Computed values

| Compound | Space group | Functional | Average nearest-neighbor distance at the 6-coordinate B site [Å] |
|---|---|---|---|
| Ti4B2SnPb | P2/m | DFT (r2SCAN) | 2.213 |